Simulation summary

Formula  Symmetry  Method  Bulk modulus [GPa]
monoclinic Li$_4$Ba$_2$SrCaBi$_4$  C2/m, monoclinic  HSE06  31